First-principles data

Be on Ga's site next to Mn on Ga's site in wurtzite GaN (P63mc) (charge -1, spin 2, about Cs symmetry, nucleus: Ga with 4 N at 1.93 to 1.97 Å, 3.13 Å from the atom with the most spin, mean of 2 alike) was studied in DD-PBE0 on HSE06 geometries (remark: the isotropic part lacks core polarization), where its Fermi contact term for ⁶⁹Ga equals 16.7 MHz and its axial hyperfine coupling constant b of ⁶⁹Ga (with A∥ = a + 2b) equals 1.05 MHz.